{"compound": "orthorhombic VCo₂Ni₅", "space_group": "#42", "method": "DFT-r2SCAN", "number of electrons in occupied 3d states per V atom": 3.9, "barycentre of the filled part of the V 3d band referenced to the Fermi energy [eV]": -2.70, "number of electrons in occupied 3d states per Co atom": 7.7, "barycentre of the filled part of the Co 3d band referenced to the Fermi energy [eV]": -2.94, "number of electrons in occupied 3d states per Ni atom": 8.8, "barycentre of the filled part of the Ni 3d band referenced to the Fermi energy [eV]": -2.39}